When a Zn atom (bonded to 4 O; to 3 O without the defect; 3.91 Å from the defect) at an O vacancy holding two H (charge 0; as two H on metals; the missing O was bonded to 1 Ga and 3 Zn; nearest metals Zn at 1.6 Å, Ga at 2.0 Å, Zn at 2.2 Å, Zn at 2.3 Å and Ga at 3.3 Å) in amorphous gallium zinc oxide with an atomic Ga:Zn ratio of 1:5 is calculated with HSE06 on r2SCAN geometries (remark: such values missed their lab check; a learned potential made the glass), the ⁶⁷Zn NMR quadrupolar coupling parameter C_Q is -40.9 MHz.
We ran r2SCAN with semicore states on a Zn atom (bonded to 4 O at 1.96 to 2.04 Å) (the lower in coupling of 2 such) in amorphous indium zinc oxide with an atomic In:Zn ratio of 1:5 (sample 6, generated by quenching, no defect introduced) (remark: such values missed their lab check; a learned potential made the glass; the sign means little, as η is near 1) and found that its ⁶⁷Zn NMR quadrupolar coupling parameter C_Q is 15.8 MHz.
When a Zn atom (bonded to 4 O; 3.24 Å from the defect) at an O vacancy with one H 2.4 Å away (charge -1; as H on metal; the missing O was bonded to 1 In and 3 Zn; the metals nearest to the vacant site are In at 1.7 Å, Zn at 1.8 Å, Zn at 2.0 Å, Zn at 2.3 Å and In at 3.3 Å) in amorphous indium zinc oxide with an atomic In:Zn ratio of 1:3 is calculated with HSE06 on r2SCAN geometries (remark: such values missed their lab check; a learned potential made the glass; it may ionize in a larger cell; metals trap two of the electrons, and in HSE06 such forms are almost never as stable as charge +1; the sign means little, as η is near 1), the ⁶⁷Zn NMR quadrupolar coupling parameter C_Q is 12.3 MHz.
When a Zn atom (bonded to 4 O; 3.52 Å from the defect) at an O vacancy (charge +2; the missing O was bonded to 1 Ga and 3 Zn; nearest metals Zn at 2.0 Å, Zn at 2.1 Å, Zn at 2.1 Å, Ga at 2.5 Å and Zn at 3.2 Å) in amorphous In-Ga-Zn-O (In:Ga:Zn = 1:3:6) is calculated with LAK on r2SCAN geometries (remark: such values missed their lab check; a learned potential made the glass), the ⁶⁷Zn NMR quadrupolar coupling parameter C_Q is 18.0 MHz.